When melilite-type Eu$_2$MnSi$_2$O$_7$ is calculated with PBEsol+U, the strongest infrared line is 881 cm-1, the strongest infrared line's intensity is 1456 km/mol, the total infrared intensity is 6970 km/mol and the highest polar longitudinal frequency is 1036 cm-1.